Calculated properties

| Compound | Symmetry | Case | Method | Remark | Result |
|---|---|---|---|---|---|
| diffusion of the Si vacancy along the coincidence interface of tetragonal MoSi2(110) with Ti-terminated TiN(111) | - | matched at 4:9 surface cells, rotated by 0.1°, TiN strained by 0.9% and 0.6% | DFT (PBEsol) | the same calculation in r2SCAN missed its lab check; an idealized interface | segregation energy from the same defect in bulk MoSi2 (negative if bound) -1.35 eV |
| the Al vacancy on Al-terminated Cmmm Al2Ti(001) | - | ideal cut, lowest-energy termination, with the a axis shorter than b | RPBE | the same calculation in r2SCAN missed its lab check on pure metals' adatoms; this ideal face wouldn't be stable in equilibrium | migration barrier (along [100]) 0.36 eV; activation energy of diffusion, formation plus migration (along [100], stoichiometric crystal at 300 °C) 0.86 eV; migration barrier (across [100]) 0.71 eV; activation energy of diffusion, formation plus migration (across [100], stoichiometric crystal at 300 °C) 1.21 eV |
| orthorhombic PdMgCa | Pnma | r2SCAN structure, axes b < a < c | PBEsol + Boltzmann transport with a constant mean free path | the same calculation in r2SCAN missed its lab check | ordinary weak-field Hall coefficient at 295 K (negative if electron-like) (field along a) -2.15 ×10⁻¹⁰ m³/C; ordinary weak-field Hall coefficient at 295 K (negative if electron-like) (field along b) -0.155 ×10⁻¹⁰ m³/C; ordinary weak-field Hall coefficient at 295 K (negative if electron-like) (field along c) -0.972 ×10⁻¹⁰ m³/C; ordinary weak-field Hall coefficient at 295 K (negative if electron-like) (averaged over directions) -1.09 ×10⁻¹⁰ m³/C |
| β-Si3N4(0001) surface terminated with 6.0 NH2 and 6.0 NH per nm² | - | band of the N-H stretch of weakly hydrogen-bonded NH bonded to two Si (mixed with the antisymmetric N-H stretch of NH2 bonded to Hf and Si; one mode per cell) at the reacting site after the step N-H* + Hf(NMe2)4 → N-Hf(NMe2)3* + HNMe2, 1.5 nm² cell | DFT (PBEsol) | not checked against measurements; the product may have lower forms; rough, from few k-points | infrared intensity (per cell, summed over both in-plane directions) 120 km/mol |
| an isolated pair of neutral Si and Xe atoms | - | lowest electronic state found, classical scattering by the repulsive part of the potential, by centre-of-mass energy | scalar-relativistic LDA | not checked against measurements | momentum-transfer cross section (at 100 eV) 4.58 Å²; momentum-transfer cross section (at 300 eV) 2.58 Å²; momentum-transfer cross section (at 1000 eV) 1.28 Å²; momentum-transfer cross section (at 3000 eV) 0.604 Å² |
| amorphous In-Ga-Zn-O (In:Ga:Zn = 3:1:2) | - | O atom (bonded to 1 In and 3 Zn; 2.90 Å from the defect) at interstitial H (charge -1; as H on metal; nearest metals In at 1.8 Å, Ga at 2.2 Å, Zn at 2.3 Å, In at 3.1 Å and In at 3.3 Å) | LAK on r2SCAN geometries | such values missed their lab check; a learned potential made the glass; usually not the lowest form at this charge | quadrupole coupling C_Q of ¹⁷O -2.59 MHz |
| the aqueous cleavage of the Si-Si bond of SiH2(OH)-SiF3 (a cluster model of silicon) by F⁻ | - | 3 further explicit waters, etchant at 1 mol/L, associative path | ωB97M-V/C-PCM//B3LYP-D4 | this method missed its lab check | Gibbs energy of the fourth transition state relative to the separated reactants (Si-O forms and H transfer, 25 °C) -8.1 kJ/mol; Gibbs energy of the product complex relative to the separated reactants (25 °C) -77.3 kJ/mol |
| the gas-phase dissociation InMe3(C2H4)⁻ → InMe2(C2H4)⁻ + CH3 | - | - | ωB97M-V//ωB97X-D3(BJ) | not checked against measurements | dissociation energy at 0 K 2.16 eV |
| gas-phase dissociative ionization e⁻ + AlH3(thf) → AlH3⁺ + THF + 2 e⁻ | - | thf: tetrahydrofuran | ωB97M-V//ωB97X-D3(BJ) | not checked against measurements | thermochemical threshold energy at 0 K 11.43 eV |
| IrO2 | P42/mnm | rutile-type structure, in tension along [100], other stresses relaxed | r2SCAN meta-GGA | run without spin, though a magnetic state lies lower at the highest stress | true tensile stress (at 1% tensile strain) 1.08 GPa; true tensile stress (at 2.5% tensile strain) 2.79 GPa; true tensile stress (at 5% tensile strain) 5.98 GPa; true tensile stress (at 7.5% tensile strain) 9.74 GPa; true tensile stress (at 10% tensile strain) 14.0 GPa; true tensile stress (at 12.5% tensile strain) 19.0 GPa |
| Al at the fcc Cu Σ5 (210)[001] symmetric tilt GB | - | one solute atom per 0.86 nm² | r2SCAN meta-GGA | this method missed its lab check | segregation energy from a substitutional site in bulk Cu (negative if bound) (most stable site) -0.16 eV |
| cubic ZnSe | F-43m | Mn solute atom at an Zn lattice site, coherent TB on (111),, a rotation twin, charge 0 | r2SCAN meta-GGA | - | Bader charge of Mn (on the site nearest the fault plane) 1.13 e; distance from Mn to its nearest atom (on the site nearest the fault plane) 2.518 Å; Bader charge of Mn (far from the fault) 1.13 e; distance from Mn to its nearest atom (far from the fault) 2.516 Å; relaxation volume (far from the fault) 4.9 Å³ |